| Compound | Symmetry | Functional | Remark | Alloy formation enthalpy from the C2/m parent compounds Sb₂SSeTe and Bi₂SSeTe [meV/atom] |
|---|---|---|---|---|
| Bi₃SbS₂Se₂Te₂ | Cm | HSE06+D3(BJ) | doubtful: it includes the strain energy of another functional's geometry | -3.999 |